Task: estimate the DFT (PBE) result for ZnHfO3 (space group R-3c).
Answer: formation energy -2.68 eV/atom

Q: What does r2SCAN+rVV10 give for a two-dimensional structure of NbS₂?
A: The formation energy is -1.20 eV/atom.

Task: estimate the DFT (PBEsol) result for Co₃SiGe (space group P3m1) (SL with (m, n) = (2, 2)).
Answer: formation energy -0.29 eV/atom

Q: What does AM05 give for ordered Ta₀.₅Nb₀.₅N (space group P6̄m2)?
A: The formation energy is -1.50 eV/atom.

Q: What does DFT (PBEsol) give for ordered Sn₀.₂₅Ge₀.₇₅Se (space group Cm)?
A: The formation energy is -0.29 eV/atom.

Q: What does DFT (PBEsol) give for ordered Mo₀.₅W₀.₅B₂ (space group P3̄m1) (SL with (m, n) = (4, 4))?
A: The formation energy is -0.43 eV/atom.

Q: What does DFT-LDA give for a two-dimensional structure of ZrAsBr (remark: doubtful: it includes the strain energy of another functional's geometry)?
A: The formation energy is -1.02 eV/atom.

Task: estimate the DFT (PBEsol) result for ordered Cd₀.₅Zn₀.₂₅Hg₀.₂₅S₀.₅Se₀.₅ (space group Pm) (SL with (m, n) = (2, 2)) (remark: doubtful: it includes the strain energy of another functional's geometry).
Answer: formation energy -0.48 eV/atom

Task: estimate the PET-MAD-S 1.6 (machine-learned potential) result for SnSi₂Ge₃ (space group Imm2).
Answer: formation energy 0.04 eV/atom

Q: What does r2SCAN+D3(BJ) give for PdPtGeSi (space group Pm) (SL with (m, n) = (1, 1)) (remark: doubtful: it includes the strain energy of another functional's geometry)?
A: The formation energy is -0.55 eV/atom.

Task: estimate the DFT (PBE) result for ordered SnSSe₀.₅Te₀.₅ (space group Pm) (remark: doubtful: it includes the strain energy of another functional's geometry).
Answer: formation energy -0.22 eV/atom

Task: estimate the WC result for TiPt₂NiSi₄ (space group Pm) (remark: doubtful: it includes the strain energy of another functional's geometry).
Answer: formation energy -0.59 eV/atom

Task: estimate the DFT (PBEsol) result for FePtNi₂ (space group P2/m) (remark: doubtful: it includes the strain energy of another functional's geometry).
Answer: formation energy -0.06 eV/atom

Task: estimate the SevenNet-0 (machine-learned potential) result for Cu₃Sn (space group P6₃/mmc).
Answer: formation energy -0.01 eV/atom
In the lab, Cu3Sn (ε) shows a formation enthalpy of -30 kJ/mol, or -0.0777 eV/atom.

Q: What does r2SCAN meta-GGA give for Ti2MoWCN (space group Pmm2) (2 + 2 superlattice)?
A: The formation energy is -0.65 eV/atom.

Task: estimate the DFT-LDA result for NaLiTaNbO6 (space group R3) (2 + 2 superlattice).
Answer: formation energy -2.96 eV/atom

Task: estimate the DFT-LDA result for ZrSnS2Te2 (space group P3m1).
Answer: formation energy -0.78 eV/atom

Q: What does PBE+D3 give for GeSe₂ (space group P3̄m1) (remark: doubtful: it includes the strain energy of another functional's geometry)?
A: The formation energy is -0.14 eV/atom.
Experiment gives GeSe2 (phase not stated) a formation enthalpy of -93.2 kJ/mol (298.15 K).

Q: What does DFT (PBEsol) give for ordered Hf₀.₅Zr₀.₅PdSn (space group P4̄m2) (SL with (m, n) = (1, 1))?
A: The formation energy is -0.80 eV/atom.

Q: What does DFT (PBEsol) give for MnFe₃Pt₂Co₂ (space group Amm2)?
A: The formation energy is -0.05 eV/atom.

Q: What does r2SCAN meta-GGA give for Li₄TiS₄ (space group I4̄2m) (remark: doubtful: it includes the strain energy of another functional's geometry)?
A: The formation energy is -1.52 eV/atom.

Task: estimate the DFT (PBE) result for CsCaYTe₃ (space group Cmcm).
Answer: formation energy -1.35 eV/atom

Task: estimate the PET-OMat-S (machine-learned potential) result for ZrNbCN (space group R3m).
Answer: formation energy -1.11 eV/atom

Task: estimate the DFT-LDA result for a sheet of VSSe (remark: doubtful: it includes the strain energy of another functional's geometry).
Answer: formation energy -0.83 eV/atom

Q: What does r2SCAN+D3(BJ) give for a two-dimensional structure of ordered In₀.₅Ga₀.₅O?
A: The formation energy is -1.34 eV/atom.

Q: What does DFT (PBEsol) give for Zr₂NiPtGe₂ (space group P4̄m2) (SL with (m, n) = (1, 1))?
A: The formation energy is -0.92 eV/atom.

Task: estimate the WC result for CoNiPtCu3 (space group P3m1) (2 + 2 superlattice) (remark: doubtful: it includes the strain energy of another functional's geometry).
Answer: formation energy 0.07 eV/atom

Q: What does optB88-vdW give for ordered Ta₀.₅Nb₀.₅MoS₄ (space group Pm) (SL with (m, n) = (1, 1)) (remark: doubtful: it includes the strain energy of another functional's geometry)?
A: The formation energy is -1.13 eV/atom.

Q: What does LAK give for ordered ZnS₀.₅Te₀.₂₅Se₀.₂₅ (space group P4̄m2) (SL with (m, n) = (1, 1)) (remark: doubtful: it includes the strain energy of another functional's geometry)?
A: The formation energy is -0.87 eV/atom.

Task: estimate the SevenNet-l3i5 (machine-learned potential) result for Li2VSeS (space group Cmm2) (2 + 2 superlattice).
Answer: formation energy -0.86 eV/atom

Q: What does DFT (PBE) give for ZrSnSe₂S₂ (space group Cmm2) (SL with (m, n) = (2, 2)) (remark: doubtful: it includes the strain energy of another functional's geometry)?
A: The formation energy is -0.73 eV/atom.

Q: What does DFT (PBE) give for ordered InP₀.₅Sb₀.₅ (space group P4̄m2)?
A: The formation energy is -0.12 eV/atom.